DFT results

* Sn3Se4 [R-3m, rhombohedral], ultrathin sheet, 1L: vdW-DF-cx work function φ 5.13 eV
* (100) CoAlGe surface [P4/nmm, tetragonal], 7.8 Å thin film: r²SCAN work function φ 4.80 eV
* BaYZn2Ge2, (11-20) surface slab, approximately 8 Å thick, indexed in the ordered unit cell, with Li on the outermost Zn sites: r²SCAN work function φ 2.71 eV
* UWC2 [Pnma], (100) surface, 11.2 Å film: r2SCAN+rVV10+SOC work function φ 3.92 eV
* (100) Zr3Cr2N5 surface [C2/m, monoclinic], 4.4 Å thin film: HSE (remark: doubtful) work function φ 4.05 eV
* PtTe [P42/mmc], (101) surface, 3.4 Å film: optB88-vdW work function φ 5.70 eV
* ZrTi2VN4 [R-3m], (11-20) surface, 7.5 Å film: r²SCAN work function φ 2.96 eV
* Cu2Al, (001) film, about 8 Å thick ({0001} on the underlying hexagonal axes), with Ti for the outermost Al: r²SCAN work function φ 4.60 eV
* La6AlSb2 [P-62m], (10-10) surface, 7.3 Å film: r2SCAN+D3(BJ) work function φ 2.64 eV
* (001) Y2Au surface [Pnma, orthorhombic], 13.3 Å thin film: GGA-PBEsol work function φ 2.93 eV
* (010) V2CuGa surface [P21/m, monoclinic], 7.8 Å thin film: HSE work function φ 3.90 eV
* Ta2Ru3Al [P4/mmm], (101) surface, 11.8 Å film: r2SCAN+rVV10 work function φ 3.82 eV
* (11-20) Zr6AlO surface [R-3, rhombohedral], 12.5 Å thin film: HISS work function φ 3.67 eV
* (110) Sc8PdCu2 surface [C2/m, monoclinic], 4.5 Å thin film: r²SCAN work function φ 3.06 eV
* InGaTe2, Pb_{In} center in a sheet, 1 out of 9: GGA-PBEsol (remark: doubtful) work function φ 4.44 eV
* PdPb2, (100) surface slab, thickness ≈ 14 Å, Sn substituted for the outermost Pb: LDA work function φ 4.47 eV
* (110) MgMn2Rh3 surface [P4/mmm, tetragonal], 8.5 Å thin film: r²SCAN work function φ 4.42 eV
* (110) WRh3Al2 surface [P4/mmm, tetragonal], 12.1 Å thin film: GGA-PBEsol work function φ 4.77 eV
* NbW3Mo2 [P4/mmm], (110) surface, 8.9 Å film: r²SCAN work function φ 4.67 eV
* (101) Ti4GeSi surface [P4/mcc, tetragonal], 7.7 Å thin film: GGA-PBEsol work function φ 3.71 eV
* (010) ScZr5N6 surface [C2/m, monoclinic], 4.8 Å thin film: GGA-PBEsol work function φ 3.08 eV
* Zr6C5O [C2/m], (010) surface, 9.9 Å film: LDA work function φ 3.90 eV
* NbMo2Se6, Nb_{Mo}[0] center (site 2 of 2) in a sheet, supercell of 27 atoms: HSE work function φ 5.70 eV
* TaWReS6, As_{S} center (next to 1 Re and 2 W) in a sheet, 1 out of 30: r2SCAN+rVV10 work function φ 5.83 eV